Compound; Functional; Remark; Result
gas-phase abstraction Nb((CH3)3CN)(N(CH3)2)3 + H → Nb(CH3C(CH2)(CH3)N)(N(CH3)2)3 + H2; PBE0-D3(BJ)//ωB97X-D3(BJ); the same calculation in ωB97M-V missed its lab check on transition metals' reaction enthalpies; molar reaction enthalpy ΔrH at T = 298 K 2.2 kJ mol⁻¹
gas-phase reaction ZnMe(O2CH) → ZnHMe + CO2; PBE0-D3(BJ); not checked against measurements; "ΔH(298 K) of reaction 73.6 kJ mol⁻¹; ΔrS(298 K, 1 bar) 122 J/(mol K)"